DFT results

PBEsol on HSE06 geometries gives Al on Ti's site next to a vacancy of O in rutile TiO2 [P42/mnm] (charge 0, spin 1/2, about C1 symmetry, nucleus: O with 3 Ti at 1.86 to 2.00 Å, 2.0 Å from the atom with the most spin) a ¹⁷O isotropic hyperfine coupling constant of 5.12 MHz, a ¹⁷O dipolar hyperfine coupling T (A∥ = a_iso + 2T) of -2.83 MHz and a net spin within the atom's Voronoi cell of 0.016 electrons.